DFT results

## Sc5Cu3 [P4/mmm]
DFT (r2SCAN) results
largest spin moment within a sphere: 0.16 μB

## Na3Cd2IrO6 [C2/m]
DFT (r2SCAN) results
largest spin moment within a sphere: 0.86 μB

## V3Pd6Pt2 [P-1]
DFT (r2SCAN) results
largest spin moment within a sphere: 1.58 μB

## PbCdNiF6 [P-31c]
r²SCAN+U results
largest spin moment within a sphere: 1.75 μB

## Cs4PtP2 [R-3m]
r²SCAN+rVV10 results
largest spin moment within a sphere: 0.46 μB

## SrCrTeO6 [P312]
DFT (r2SCAN) results
largest spin moment within a sphere: 1.63 μB

## PuS2Cl2 [C2/m]
r²SCAN+rVV10 results
largest spin moment within a sphere: 4.11 μB

## vanadium(IV) selenide [Cmce]
r²SCAN+rVV10 results
largest spin moment within a sphere: 1.05 μB
best other order less best altermagnet: -1.0 meV per magnetic atom

## YCo2B2C [I4/mmm]
DFT (r2SCAN) results
largest spin moment within a sphere: 1.02 μB

## SrCr3Ti4O12 [Im-3]
r²SCAN+U results
largest spin moment within a sphere: 3.09 μB

## La2MnPd3Sb4 [P-4m2]
DFT (r2SCAN) results
largest spin moment within a sphere: 4.00 μB

## HfVTe4 [C2/m]
r²SCAN+rVV10 results
largest spin moment within a sphere: 1.76 μB

## LaScIrO6 [P-31c]
DFT (r2SCAN) results
largest spin moment within a sphere: 1.16 μB

## Rb2Rh2USe6 [C2/m]
r²SCAN+rVV10 results
largest spin moment within a sphere: 1.86 μB

## Mn2Pd8Zn [C2/m]
DFT (r2SCAN) results
largest spin moment within a sphere: 4.13 μB

## Ca2Ni3IrP4 [P-4m2]
DFT (r2SCAN) results
largest spin moment within a sphere: 0.49 μB

## MnTh2N3 [Immm]
DFT (r2SCAN) results
largest spin moment within a sphere: 2.39 μB

## Ba2LaNpS6 [P21/c]
r²SCAN+rVV10 results
largest spin moment within a sphere: 2.32 μB
best other order less best altermagnet: -4.9 meV per magnetic atom

## NH4MnBr3 [P63]
r²SCAN+U+rVV10 results
largest spin moment within a sphere: 4.54 μB
best other order less best altermagnet: -0.3 meV per magnetic atom

## Rb4RhO4 [I4/m]
DFT (r2SCAN) results
largest spin moment within a sphere: 1.34 μB

## Cr2MnC2 [Cmcm]
DFT (r2SCAN) results
largest spin moment within a sphere: 2.02 μB

## Pb4FeSb6S14 [P21/c]
DFT (r2SCAN) results
largest spin moment within a sphere: 3.37 μB
mean spin splitting in the top 1 eV of filled states: 0.003 eV
mean spin splitting in the bottom 1 eV of empty states: 0.014 eV
best other order less best altermagnet: 0.2 meV per magnetic atom

## MnCrTe4 [P2/m]
r²SCAN+rVV10 results
largest spin moment within a sphere: 3.58 μB

## Sc8Fe2Ga [C2/m]
DFT (r2SCAN) results
largest spin moment within a sphere: 1.88 μB